DFT results

compound  system  functional  dipole moment at a separation of 0.5 Å [D]  dipole moment at a separation of 0.6 Å [D]  dipole moment at a separation of 0.7 Å [D]  dipole moment at a separation of 0.8 Å [D]  dipole moment at a separation of 0.9 Å [D]  dipole moment at a separation of 1 Å [D]
an isolated pair of neutral F and Lu atoms  lowest electronic state found, positive if the Lu end is positive  scalar-relativistic r2SCAN  1.22  1.13  0.79  -4.53  -3.86  -4.55